First-principles data

When NbMoRuCo (space group Pmmm, #47) ((001)-plane biaxial strain: +2.4%) is calculated with DFT-PBE, the largest Co–ligand distance in the first coordination shell is 2.769 Å and the out-of-plane strain normal to (001) is -3.627 %.